DFT results

GaAl₅SbAs₅ in P3m1, #156, biaxial ε∥ = -4.5%, (0001) plane by SevenNet-0 (machine-learned potential) → frequency of the lowest Γ-point optical mode (negative values denote imaginary frequencies) 34.20 cm-1
Ag2Zn in I4/mmm, +1.2% biaxial strain in the (100) plane by optB88-vdW (remark: doubtful: the differences between the cells may be largely numerical noise or rounding) → frequency of the lowest Γ-point optical mode (negative values denote imaginary frequencies) 77.88 cm-1
ScNi4Cu in F-43m, at 2 GPa by HISS → frequency of the lowest Γ-point optical mode (negative values denote imaginary frequencies) 123.8 cm-1
MgZnS2 in I-42d, at 3 GPa by r2SCAN meta-GGA → frequency of the lowest Γ-point optical mode (negative values denote imaginary frequencies) 98.76 cm-1, one-third of the trace of the high-frequency dielectric tensor 4.524, long-wavelength index of refraction (isotropic average) 2.127, optical anisotropy Δn (ne − no) 0.015